DFT-r2SCAN run on ZnP₂I (space group P2₁/c, monoclinic) finished: volume = 25.9 Å³/atom
DFT-r2SCAN run on chalcopyrite CuAlS₂(110) surface (space group I4̄2d, tetragonal) finished: surface energy = 0.64 J/m2
G0W0@r2SCAN, with the vacuum from r2SCAN run on Li₃Ba₃CaLuHfO₉(110) surface (space group C222₁, orthorhombic) finished: ionisation energy by G0W0 = 5.21 eV, electron affinity by G0W0 = -0.05 eV
r2SCAN+rVV10 run on Zr7Ni8Sn4Sb4 (space group I-4m2) finished: net magnetic moment = 0.00 μB/atom